Crystal & Space group & System & Method & Remark & Result \\
\hline
4H-SiC & - & manganese at the silicon position, 2a site, CN = 4 (C), d_avg = 1.88 Å & DD-RSH-CAM & - & closest manganese–carbon distance, charge state +1 2.00 Å; off-center distance of the Mn dopant, charge state +1 0.02 Å; closest manganese–carbon distance, charge state 0 2.02 Å; off-center distance of the Mn dopant, charge state 0 0.05 Å; closest manganese–carbon distance, charge state -1 2.03 Å; off-center distance of the Mn dopant, charge state -1 0.03 Å \\
N₂H₄* + Cl* → NH₂NH* + HCl* on the Mo/N-terminated β-Mo₂N(001) surface & - & - & r²SCAN+rVV10//rev-vdW-DF2 & not checked against measurements & ΔE_rxn (species adsorbed separately) 1.43 eV \\
NbNiB2 & Pnma & r2SCAN structure, axes b < a < c & HSE06 + Boltzmann transport with a constant relaxation time & the same calculation in r2SCAN missed its lab check on Hall coefficients for a constant mean free path; so anisotropic that a polycrystal's value can lie far from the mean & ordinary R_H at 295 K (H ∥ a, low-field limit, negative if electron-like) -5.58 ×10⁻¹⁰ m³/C; ordinary R_H (B ∥ b, B → 0, 295 K) 6.69 ×10⁻¹⁰ m³/C; 295 K low-field ordinary Hall coefficient (B along c, electrons negative, holes positive) 1.16 ×10⁻¹⁰ m³/C; orientation-averaged normal Hall coefficient at 295 K (low field, negative for n-type conduction) 0.757 ×10⁻¹⁰ m³/C \\
Cu2O(100) with 5.6 bridging OH per nm² (a model of copper's native oxide) & - & reaction Ru(tmm)(CO)3 → Ru(tmm)(CO)2* + CO (Ru(tmm)(CO)3 = tricarbonyl(trimethylenemethane)ruthenium) at a full inhibitor layer of aniline (bound by aniline + OH* → C6H6N* + H2O; 4.2 per nm²), less one molecule per cell,, 1.43 nm² cell, gas at 10 Pa & transition-state theory on r²SCAN+rVV10 & not checked against measurements; from a constrained structure, not a true saddle; with estimated vibrations & log10 of the site-normalised net rate (s⁻¹) at 150 °C, parallel reactions not considered -15.0; log10 of the site-normalised net rate (s⁻¹) at 250 °C, parallel reactions not considered -12.0; log10 of the site-normalised net rate (s⁻¹) at 350 °C, parallel reactions not considered -10.1 \\
adsorbate-free Ge(100) with buckled Ge-Ge dimers in a p(2×2) arrangement & - & Hf atom (in C9H24HfN3; bonded to 3 N, and to 2 Ge of the surface) of the adsorbed product of the step Hf(NEtMe)4 → Hf(NEtMe)3* + NEtMe*, at a coverage of 0.78/nm² & r²SCAN+rVV10 & the product may have lower forms & shortest Hf–N bond length 2.02 Å; maximum Hf–N bond length 2.31 Å; min. Hf-Ge bond length (to surface) 2.66 Å; largest Hf(adsorbate)–Ge(surface) bond distance 2.88 Å; z − z(top heavy atom of the adsorbate-free surface) 1.3 Å \\
rock salt GaN with Zn on 25% of the cation sites and Ti on 25% of the cation sites & - & stress-free, one quasi-random Ga24Zn12Ti12N48 cell & HSE06 on r²SCAN+rVV10 geometries & not checked against measurements & VBO vs. wurtzite phase, anion-site alignment 0.03 eV; CBM relative to wurtzite CBM (aligned at the anions) -0.29 eV \\
m-HfO₂ & - & hydrogen interstitial, charge 0, spin 1/2, about C1 symmetry, nucleus: H with 1 O at 1.80 Å and 2 Hf at 2.13 to 2.50 Å, part of the defect and with the most spin & PBEsol on HSE06 geometries & this charge is never the stable one & ¹H Fermi contact coupling 972 MHz; electron–nuclear dipolar coupling A_dip of ¹H (A∥ = A_iso + 2A_dip) 6.21 MHz; N↑ − N↓ in the atom's Voronoi cell 0.544 electrons \\
aqueous ligand substitution [InF₄(H₂O)₂]⁻ + F⁻ → [InF₅(H₂O)]²⁻ + H₂O & - & - & ωB97M-V/SMD//B3LYP-D4 with 12 explicit outer waters plus a DLPNO-CCSD(T) correction found without them & the same calculation in ωB97M-V/SMD missed its lab check; the method's mean absolute error on like measurements is 2.3 log units & log stability constant (log₁₀ K) at 25 °C 0.6 \\